Simulation summary

Q: What does r2SCAN meta-GGA give for TlBa₂TaO₆ [I4/m]?
A: The formation enthalpy is -2.7 eV/atom.

Q: What does r2SCAN meta-GGA give for TaNi4Ga [C2/m]?
A: The formation enthalpy is -0.3 eV/atom.

Q: What does r2SCAN meta-GGA give for TiMo₃ [P2₁/m]?
A: The formation enthalpy is -0.1 eV/atom.

Q: What does r2SCAN meta-GGA give for VPd₈Al₂ [C2/m]?
A: The formation enthalpy is -0.5 eV/atom.